Simulation summary

With PBEsol on HSE06 geometries, we obtain for La_Zr-Ge_Zr in monoclinic ZrO2 (charge 0, spin 1/2, about C1 symmetry, nucleus: Zr with 7 O at 2.06 to 2.21 Å, 2.18 Å from the atom with the most spin) (remark: a lower, rearranged state exists; the isotropic part lacks core polarization) a b(⁹¹Zr) (axial hf coupling, A∥ = a + 2b) of 0.27 MHz. Calculations on the reaction CH3C(O)O* + O* → CH2C(O)O* + OH* on Ir(100) with harmonic transition-state theory on r2SCAN+rVV10//rev-vdW-DF2 (remark: the same calculation in rev-vdW-DF2 missed its lab check on barriers; the barrier may be too low, as DFT didn't follow the whole path; a lower minimum lies just before the saddle) yield a log10(kf/s⁻¹) at 200 °C, per site at unit coverages of -0.2, a log10(kf/s⁻¹) at 300 °C, per site at unit coverages of 1.9 and a log10(kf/s⁻¹) at 400 °C, per site at unit coverages of 3.3. Calculations on the reaction Ru(EtCp)(dmpd)* → Ru(EtCp)* + dmpd* on Ru(0001) precovered with 3.8 NH per nm² (1.59 nm² cell, dmpd: 2,4-dimethylpentadienyl) with harmonic transition-state theory on RPBE//rev-vdW-DF2 (remark: the barrier may be too high, as the path starts above the reactants' lowest state; the path may rise further; only an estimate, as no saddle converged; may be too fast, as any rise to the separated fragments isn't counted) yield a base-10 logarithm of the reaction probability per incident gas molecule at 300 °C, if not blocked by the layer of -35.5. With r2SCAN (VASP), we obtain for interstitial Li at the coherent twin boundary on (111) in BAs [F-43m] (a rotation twin, charge +1, relative to its lowest site in the bulk on the polar fault's lower-energy side) (remark: not checked against measurements; uncertain by about 0.005 eV from the potential step across the fault) a relative energy of the site coordinated by 3 B, 0.2 Å from the fault centre towards the anion-terminated face of 0.059 eV, a defect site energy at a distance of 2.4 Å from the central plane of the fault in the anion-face direction (coordination: 4 As, 6 B) of 0.861 eV, a site energy at 2.4 Å from the fault center toward the cation face, next to 4 B of 0.015 eV, a relative energy of the site coordinated by 4 As and 6 B atoms, 3.1 Å from the fault centre towards the cation-terminated face of 0.883 eV, a relative energy of the site coordinated by 4 B, 3.1 Å from the fault centre towards the anion-terminated face of -0.001 eV and a site energy at 5.2 Å from the fault center toward the cation face, next to 4 B of 0.028 eV.